DFT results

Crystal  System  Theory  Remark  Initial-state ΔBE(In 1s) vs. the In mean in the defect-free film [eV]  In 1s BE shift (initial state only, same atom, defective minus pristine) [eV]
amorphous phase of InGaZnO4 (270 K/ps quench)  In atom (bonded to 6 O; 2.79 Å from the defect) at interstitial H (charge +1; as a hydroxyl; nearest metals In at 2.7 Å, Zn at 2.8 Å, In at 2.8 Å, In at 3.1 Å and In at 3.1 Å)  r2SCAN meta-GGA  not checked against measurements; a learned potential made the glass; includes a lasting rearrangement of the glass; without the cell's charged background, about 0.2 eV higher per unit of positive charge; with the core hole its sign may differ  -0.06  -0.01